First-principles data

When TaCo7 (space group P4/mmm) is calculated with LDA, the net moment is 1.09 μB per atom.

We ran PBE on wurtzite CdS (space group P63mc) ((0001) in-plane biaxial strain of -2.4%, no out-of-plane cell relaxation) and found that its energy relative to the unstrained cell is 13.44 meV/atom and its mean in-plane stress, positive in tension is -3.270 GPa.